DFT results

Task: estimate the GGA-PBEsol result for Pb₃PSb in P2 (P2 order).
Answer: D(E) averaged from about 0.4 eV below to about 0.4 eV above EF 0.377 states/eV per atom and E − E(Pmm2 ordering) 12.02 meV/atom